First-principles data

| Crystal | Symmetry | Case | Theory | Surface formation energy [J/m²] |
|---|---|---|---|---|
| CaZrIr2Al(100) surface | I-4m2, tetragonal | 6.3 Å slab | MACE-MPA-0 (machine-learned potential) | 1.28 |